Computed values

Crystal & Symmetry & Case & Theory & Remark & Isotropic ⁴⁵Sc hyperfine coupling constant A$_{iso}$ [MHz] & Axial ⁴⁵Sc HFC parameter b (A$_∥$ = A$_{iso}$ + 2b) [MHz] \\
\hline
monoclinic ZrO2 & P21/c & Cl on O's site next to Sc on Zr's site, charge -1, spin 1/2, on the O site with 3 Zr at a mean 2.09 Å, about C1 symmetry, nucleus: Sc with 6 O at 2.03 to 2.61 Å and 1 Cl at 2.40 Å, part of the defect, 4.63 Å from the atom with the most spin & HSE & transition-metal guests' couplings missed their lab check & 0.64 & 0.17 \\
sinoite (disilicon dinitride oxide) & - & Sc incorporated on the Si sublattice, charge 0, spin 1/2, about C1 symmetry, nucleus: Sc with 1 O at 1.87 Å and 4 N at 1.98 to 2.86 Å, part of the defect, 2.19 Å from the atom with the most spin & r²SCAN on HSE06 geometries & transition-metal guests' couplings missed their lab check & -24.7 & -0.73 \\